SrPtZn2Si [I4mm, no. 107]; GGA-PBEsol; mean atomic volume 18.8 Å^3/atom